Calculated properties

At the transition-state theory on optB88-vdW//r2SCAN+rVV10 level, bis(ethylbenzene)molybdenum adsorbed on chlorinated monoclinic HfO2(-111), with 2.3 terminal Cl and 6.9 bridging Cl per nm² (1.31 nm² cell, gas at 10 Pa) (remark: not checked against measurements; an electron probably moves on adsorption; includes the strain of a crowded layer) shows a log10 of the equilibrium fractional coverage of the molecular (non-dissociated) precursor state at 250 °C, ignoring its reactions of -3.3. At the transition-state theory on optB88-vdW//r2SCAN+rVV10 level, the reaction C5H14NSi* → CH2* + C4H12NSi* at a full inhibitor layer of (dimethylamino)trimethylsilane (bound by SiMe3(NMe2) → SiC5H14N* + ½ H2; 2.2 per nm²) on bare Ru(101̄0) surface (0.92 nm² cell) (remark: r2SCAN+rVV10 missed its lab check on layers' densities and losses; its electronic state is in doubt; r2SCAN+rVV10's magnetism here may be an artefact; with estimated vibrations) shows an activation energy of the forward reaction from the local Arrhenius slope at 250 °C of 0.27 eV, a log10 of the forward rate coefficient in s⁻¹ at 250 °C of 9.8 and a log10 of the site-normalised forward rate (s⁻¹) at 250 °C, reverse step neglected of 9.8. At the transition-state theory on rev-vdW-DF2//r2SCAN+rVV10 level, the reaction Si(OH)(OtBu)3 → C12H27O4Si* + H* (by C-H scission; Si(OH)(OtBu)3 = tris(tert-butoxy)(hydroxy)silane) on bare Cu(111) surface (1.48 nm² cell, gas at 10 Pa) (remark: this method missed its lab check on sticking probabilities; with estimated vibrations) shows a log10(k/s⁻¹) from the adsorbed state at 250 °C of -0.4. At the RPBE//r2SCAN+rVV10 level, the reaction C4H9S* + NH3 → BuSH + NH2* at a full inhibitor layer of butanethiol (bound by BuSH → C4H9S* + ½ H2; 6.1 per nm²) on bare W(110) surface (1.48 nm² cell) (remark: r2SCAN+rVV10 missed its lab check on layers' densities and losses; includes a rearrangement of the surface) shows an ETS − EIS, with the adsorbed state as initial state (IS) of 1.35 eV. At the transition-state theory on r2SCAN+rVV10 level, the reaction [C4H9S]* + Mo(CO)6 → [C4H9S]Mo(CO)5* + CO at a full inhibitor layer of butanethiol (bound by BuSH → C4H9S* + ½ H2; 5.6 per nm²) on bare TiN(100) (1.78 nm² cell, gas at 10 Pa) (remark: not checked against measurements; from a constrained structure, not a true saddle; the reference layer relaxed to a lower form; with estimated vibrations) shows a log10 of the reaction probability per surface collision at 250 °C of -51.8. At the transition-state theory on optB88-vdW//r2SCAN+rVV10 level, the reaction Co(CO)2* + H2 → CoH(CO)2* + H* (with that H on an atom that held the fragment) on methylated amorphous SiO2 (a model of SiOCH), with 2.8 Si-CH3 and 1.4 OH per nm², carrying the product of O-H* + CoCp(CO)2 → O-Co(CO)2* + CpH (1.45 nm² cell, gas at 10 Pa) (remark: not checked against measurements; a structure isn't fully relaxed; one patch of a glass that a learned potential made; the product can fall back, so it assumes a further step that takes 1 s; the slab may have a lower form; with estimated vibrations) shows a log10 of the site-normalized net reaction rate in s⁻¹ at 150 °C, with competing channels neglected of -10.5, a log10 of the site-normalized net reaction rate in s⁻¹ at 250 °C, with competing channels neglected of -10.6, a log10 of the site-normalized net reaction rate in s⁻¹ at 350 °C, with competing channels neglected of -10.7 and a log10 of the site-normalized net reaction rate in s⁻¹ at 450 °C, with competing channels neglected of -10.8.